{"compound": "the asymmetric 52.2° grain boundary (5 -11 3)/(-5 -9 7) (Σ31) in fcc Cu", "method": "r2SCAN + Landauer transport", "remark": "this method missed its lab check", "Sharvin-corrected specific resistance [fΩ m²]": 0.192, "average probability that an electron coming from the (5 -11 3) grain is reflected [%]": 18.5, "average probability that an electron coming from the (-5 -9 7) grain is reflected [%]": 17.2, "area-normalized Landauer conductance [×10¹⁵ S/m²]": 0.9317}
{"compound": "the CsCl-type NiAl(110) / 6.9 H atoms per nm² / CsCl-type NiAl(110) junction", "system": "listed from the bottom up, close-packed rows parallel", "method": "r2SCAN + Landauer transport", "remark": "this method missed its lab check on sharp joins of pure metals; an idealized interface; a lower structure may exist", "Sharvin-corrected specific resistance [fΩ m²]": 0.404, "R̄ [%]": 29.3, "area-normalized Landauer conductance [×10¹⁵ S/m²]": 0.7257}
{"compound": "Sc substituting for Al at the asymmetric 35.4° grain boundary (1 -4 1)/(-11 -4 5) (Σ27) in L12 Al3Sc", "system": "energetically preferred among the arrangements tried, N_antisite/A = 0.94 nm⁻²", "method": "r2SCAN + Landauer transport", "remark": "this method missed its lab check on pure metals' clean boundaries", "Sharvin-corrected specific resistance [fΩ m²]": 1.79, "average probability that an electron coming from the (1 -4 1) grain is reflected [%]": 51.1, "average probability that an electron coming from the (-11 -4 5) grain is reflected [%]": 50.0, "area-normalized Landauer conductance [×10¹⁵ S/m²]": 0.2821}
{"compound": "Σ11 (441)/(-2-25)[1-10] asymmetric tilt grain boundary in fcc Ag", "method": "LAK + Landauer transport", "remark": "the same calculation in r2SCAN missed its lab check; a lower structure may exist; may depend on the cell's size", "Sharvin-corrected specific resistance [fΩ m²]": 0.159, "average probability that an electron coming from the (441) grain is reflected [%]": 13.8, "average probability that an electron coming from the (-2-25) grain is reflected [%]": 10.9, "area-normalized Landauer conductance [×10¹⁵ S/m²]": 0.7757}
{"compound": "Si-terminated fluorite NiSi2(111) / about 10 Å of melt-quenched TaN / Si-terminated fluorite NiSi2(111) junction", "system": "energetically lowest of 3 small configurations, bottom layer first, close-packed directions parallel, twinned leads", "method": "PBEsol + Landauer transport", "remark": "the same calculation in r2SCAN missed its lab check on sharp joins of pure metals; a learned potential made the glass", "Sharvin-corrected specific resistance [fΩ m²]": 8.31, "R̄ [%]": 83.6, "area-normalized Landauer conductance [×10¹⁵ S/m²]": 0.1006}
{"compound": "asymmetric 27.8° grain boundary (2 -8 7)/(-10 4 1) (Σ13) in fcc Rh", "method": "LAK + Landauer transport", "remark": "the same calculation in r2SCAN missed its lab check", "Sharvin-corrected specific resistance [fΩ m²]": 0.361, "average probability that an electron coming from the (2 -8 7) grain is reflected [%]": 45.2, "average probability that an electron coming from the (-10 4 1) grain is reflected [%]": 46.5, "area-normalized Landauer conductance [×10¹⁵ S/m²]": 1.269}
{"compound": "Al-rich (1 0 0) antiphase boundary with displacement vector 1/2[1 -1 1] in CsCl-type ScAl", "method": "r2SCAN + Landauer transport", "remark": "this method missed its lab check on pure metals' clean boundaries; without spin, though a magnetic state lies lower", "Sharvin-corrected specific resistance [fΩ m²]": 2.20, "R̄ [%]": 45.5, "area-normalized Landauer conductance [×10¹⁵ S/m²]": 0.2066}
{"compound": "Σ25 (534)[11-2] symmetric tilt grain boundary in fcc Al", "method": "r2SCAN + Landauer transport", "remark": "this method missed its lab check", "Sharvin-corrected specific resistance [fΩ m²]": 0.376, "R̄ [%]": 34.4, "area-normalized Landauer conductance [×10¹⁵ S/m²]": 0.9145}
{"compound": "Σ59 (7-13)[11-2] symmetric tilt grain boundary in rock-salt TiC", "method": "LAK + Landauer transport", "remark": "the same calculation in r2SCAN missed its lab check on pure metals' clean boundaries", "Sharvin-corrected specific resistance [fΩ m²]": 25.2, "R̄ [%]": 89.1, "area-normalized Landauer conductance [×10¹⁵ S/m²]": 0.03529}
{"compound": "the fcc Ir(111) / 12.1 C atoms per nm² / fcc Ir(111) junction", "system": "listed from the bottom up, close-packed rows parallel, the two leads aligned", "method": "PBEsol + spin-orbit coupling + Landauer transport", "remark": "the same calculation in r2SCAN missed its lab check on sharp joins of pure metals; an idealized interface; a lower structure may exist", "Sharvin-corrected specific resistance [fΩ m²]": 1.29, "R̄ [%]": 70.0, "area-normalized Landauer conductance [×10¹⁵ S/m²]": 0.5429}
{"compound": "Σ17 (530)[001] symmetric tilt grain boundary in C11b WSi2", "method": "LAK + Landauer transport", "remark": "the same calculation in r2SCAN missed its lab check on pure metals' clean boundaries; sensitive to the cell, as the crystal has few channels", "Sharvin-corrected specific resistance [fΩ m²]": 8.80, "R̄ [%]": 53.2, "area-normalized Landauer conductance [×10¹⁵ S/m²]": 0.06044}
{"compound": "the (11-24)[1-100] symmetric tilt grain boundary in AlB2-type TiB2", "method": "r2SCAN + Landauer transport", "remark": "this method missed its lab check on pure metals' clean boundaries; a lower structure may exist", "Sharvin-corrected specific resistance [fΩ m²]": 5.51, "R̄ [%]": 63.1, "area-normalized Landauer conductance [×10¹⁵ S/m²]": 0.1146}